## AlAu$_2$Ca (No. 166)
PET-OMAD-S (machine-learned potential) results
remark: without LO-TO splitting
highest Γ-point phonon frequency: 270 cm-1

## Sn$_3$S$_5$Se (No. 157), (0001)-plane biaxial strain: -0.75%
HSEsol results
computed minimum direct energy gap: 2.283 eV

## ZnLiRbS$_2$ (No. 15), +4.5% biaxial (100) strain at constant perpendicular cell length
GGA-PBEsol results
remark: without LO-TO splitting
highest Γ-point phonon frequency: 319 cm-1

## BiScSb$_2$Te$_6$ (No. 160)
optB86b-vdW results
remark: doubtful: it includes the strain energy of another functional's geometry
enthalpy of formation: -0.42 eV atom⁻¹

## MoMgO$_4$ (No. 14)
GGA-PBEsol results
enthalpy of formation: -2.29 eV atom⁻¹
experimental value: MoMgO4 (C2/m): formation enthalpy = -2.384 eV/atom (298 K)

## stibnite Sb$_2$S$_3$, (001)-plane biaxial strain: +4.5%
r2SCAN+D3(BJ) results
strain energy per atom: 18.52 meV/atom
⟨σ$_∥$⟩ (tension positive): 2.494 GPa

## LuScV2O8 (I-4m2)
r2SCAN+D3(BJ)-ATM results
low-frequency dielectric constant: 15.1

## ScZrNi2 (Fm-3m)
PBEsol+DMFT results
largest paramagnetic-state d-shell local moment at long times: 0.069 μ_B
max. instantaneous d moment: 1.034 μ_B
effective mass enhancement: 1.157

## ZrAs (R3m)
GGA-PBEsol results
D$_{calc}$: 6.946 g/cm^3
mean nearest-neighbor separation: 2.677 Å
lattice constant a: 3.740 Å
c: 19.68 Å
smallest separation between any zirconium atom and another atom: 2.644 Å

## ordered RbCuS$_{0.5}$Se$_{0.5}$ (No. 38)
r²SCAN results
enthalpy of formation: -0.86 eV atom⁻¹

## Ag$_2$RuZr (No. 139)
r²SCAN results
room-temperature resistivity: 19.5 uOhm cm

## InCoNiSc (No. 216)
PET-OMat-S (machine-learned potential) results
volume per atom: 15.3 A^3/atom

## ordered Mo$_{0.25}$W$_{0.75}$ (No. 71), (010)-plane biaxial strain: +1%
HSEsol results
density of states within about 0.2 eV of the Fermi energy: 0.346 states/eV per atom
Fermi-surface average of v$_F$: 8.627 10⁵ m/s
strain energy per atom: 5.618 meV/atom
⟨σ$_∥$⟩ (tension positive): 5.740 GPa

## AuCu4In (F-43m)
SevenNet-0 (machine-learned potential) results
longitudinal sound speed in the polycrystalline material: 3.740 km s⁻¹
shear sound speed (polycrystalline): 1.449 km s⁻¹
Debye temperature from elastic constants: 201.0 K

## TiS$_2$ (No. 160)
GFN1-xTB (tight binding) results
remark: doubtful: it relaxed to a cell whose proportions differ from the given one's by over 8%
density of states within about 0.2 eV of the Fermi energy: 1.354 states/eV per atom
Fermi-surface average of v$_F$: 0.556 10⁵ m/s

## TlRb$_2$CsCl$_4$ (No. 139)
r2SCAN+D3(BJ)-ATM results
average electron effective mass: 0.74 m_e